{"formula": "Ca2PtAs2 (calcium platinum arsenide)", "sg": "No. 12", "case": "(110) surface, film thickness 7.9 Å", "xc": "DFT (LDA)", "remark": "doubtful: it includes the strain energy of another functional's geometry", "surface formation energy [J/m^2]": 1.09}
{"formula": "RbAgInCl6 (rubidium silver indium chloride)", "sg": "No. 5", "xc": "PET-OMat-S (machine-learned potential)", "Hill shear modulus [GPa]": 5.78, "Young's modulus (Voigt–Reuss–Hill average) [GPa]": 15.09, "Poisson's ratio (Hill)": 0.305, "polycrystalline longitudinal elastic wave velocity v_l [km/s]": 2.645, "transverse acoustic velocity v_T in polycrystalline form [km/s]": 1.400, "Debye temperature Θ_D from the average sound velocity [K]": 145.9}
{"formula": "Sc4BiTe3 (scandium bismuth telluride)", "sg": "No. 47", "xc": "DFT-r2SCAN", "ΔE_f [eV/atom]": -1.18}
{"formula": "CaMnCl6", "case": "sheet", "xc": "DFT-PBEsol", "conduction band minimum below the vacuum level [eV]": 5.87}